According to DFT (r2SCAN), the (100) face of monoclinic SrSnS2 (P21/m, No. 11) (film 4.2 angstroms in thickness) has a surface energy of 0.45 J/m².